## Ca₄Pt₃Ag (space group R3̄m, No. 166), neutral Ca on the Pt site (Ca_Pt) (8-fold site), 32-atom cell, chemical potentials of the pure elements
HSE06 hybrid DFT results
remark: doubtful: it includes the strain energy of another functional's geometry
ΔE_f: 2.57 eV

## NaBaAgSnSe₄ (space group I4̄, No. 82), (100)-oriented surface, 7.4-Å-thick slab
optB88-vdW results
electron affinity (EA): 4.02 eV

## Al2MoO6 (space group P42/mnm)
HSE06 hybrid DFT results
calculated band gap: 2.32 eV

## Ca₂PtAu (space group Amm2, No. 38), substitutional Pd impurity at the Pt site (Pd_Pt), substitution level 1/6
OFR2 results
remark: doubtful: it includes the strain energy of another functional's geometry
ΔE_sub: 0.48 eV

## LiTaNb2O8 (space group P-1)
HSE06 hybrid DFT results
calculated band gap: 4.81 eV

## Ba₂ScO₄ (space group I4/mmm, No. 139), (100)-oriented surface, 10.3-Å-thick slab
r2SCAN meta-GGA results
average nearest-neighbor distance: 2.246 Å
vertical distance between the film's topmost and bottommost nuclei: 8.463 Å
shortest interatomic contact: 1.993 Å

## PuPt (space group Cmcm, No. 63), (001)-oriented surface, 4.2-Å-thick slab
DFT (PBEsol) results
γ_surf: 1.40 J m⁻²

## RbNbOBr₄ (space group C2, No. 5), substitutional Sr impurity at the Rb site (Sr_Rb), substitution level 1/4
r2SCAN+D3(BJ) results
ΔE_sub: -1.71 eV

## AuGaTe₃ (space group P1̄, No. 2), (010)-oriented surface, 6.4-Å-thick slab
mBEEF results
ionization potential (IP): 4.76 eV

## Au5Cu3 (space group Cmmm), Cd substituting for Au (site 1 of 3), 1 in 20
r2SCAN+rVV10 results
N(E) within ~0.4 eV of E_F: 0.275 states/eV per atom

## CoCu (space group R3m, No. 160), substitutional Ni impurity at the Co site (Ni_Co) (site 1 of 4), dopant: Ni, 25%
PBEsol+DMFT results
largest screened d-shell local moment in the paramagnetic phase: 1.051 μB
highest instantaneous on-site magnetic moment of the d electrons: 1.691 μB

## V4ZnAlC2 (space group P-6m2), (11-20) surface, 4.3 Å film
DFT (PBEsol) results
workfunction: 4.14 eV